Computed values

Task: estimate the HSE12s result for Fe4Co4Ni5 (No. 87).
Answer: average DOS within approximately ±0.4 eV of the Fermi level 0.257 states/eV per atom, spin polarisation in the vicinity of the Fermi level -21.74 % and maximum site-projected spin moment 3.478 μ_B